At the PBE level, CaTi2Ga4 (space group I4/mmm, No. 139) shows a net spin moment of 0.00 μ_B/atom.